First-principles data

When chromium niobate (C2/m) is calculated with r²SCAN+U, the mean atomic volume is 13 Å3/atom. When LaVN3 (P1) is calculated with DFT (r2SCAN), the formation energy is -1.3 eV per atom. We ran DFT (r2SCAN) on SrPbO2 (P21/c) and found that its magnetic moment per atom is 0.0 μB/atom. We ran r²SCAN+rVV10 on HoAlO3 (Pnma) and found that its maximum acousto-optical figure of merit n⁶p²/(ρv³) for longitudinal sound waves is 0.11 10⁻¹⁵ s³/kg, its maximum n⁷p²/(ρv) for Brillouin scattering is 9.3 10⁻⁹ m² s/kg, its pressure coefficient of the mean refractive index is 0.16 10⁻³ per GPa and its largest stress-optical coefficient is 1.78 per TPa. When Ni9Re7 (I4/mmm) is calculated with DFT (r2SCAN) (remark: the magnetic order is undecided), the max. atomic moment is 0.29 μ_B, the Js is 0.15 T, the modulus of the electron spin polarization P(EF) is 4 % and the E(lowest non-FM order) − E(FM) is 2 meV per magnetic atom. When Sc2SrS4 (Pnma) is calculated with hybrid DFT (HSE06), the calculated bandgap is 2.3 eV. We ran the Bethe-Salpeter equation (on r²SCAN's bands) on corundum-type Mg4Ta2O9 (P-3c1) and found that its Bethe-Salpeter binding energy Eb of the first singlet exciton is 1.233 eV, its energy of the lowest singlet exciton relative to the lowest triplet is 192.0 meV, its oscillator strength f of the lowest-energy bright exciton, maximized over light polarization is 0.2 per nm³, its total oscillator strength per unit volume of the lowest-energy bright exciton is 0.12 per nm³, its energy of the first non-dark singlet exciton relative to the lowest singlet is 25 meV and its energy of the first bright exciton relative to the lowest singlet exciton is 140 meV. We ran r²SCAN+rVV10 on 2H-tin(IV) sulfide (P-3m1) and found that its mean atomic volume is 23 Å3/atom. We ran r²SCAN+rVV10 on Sn2P2S6 (P21/c) and found that its ¹¹⁹Sn Mössbauer quadrupole splitting ΔEQ is 0.69 mm/s. We ran hybrid DFT (HSE06) on SnZnK2Te4 (I-42m) and found that its calculated bandgap is 1.3 eV. We ran DFT (r2SCAN) on Tc2Si (Pnma) and found that its root mean square Fermi velocity is 2.47 10⁵ m/s, its intraband plasma frequency for a-axis polarisation is 2.87 eV, its b-axis plasma energy ħω_p is 4.24 eV and its intraband plasma frequency for c-axis polarisation is 2.46 eV. When the (100) surface of DyMnFe (Imma) is calculated with DFT (r2SCAN), the surface energy γ is 1.6 J/m^2.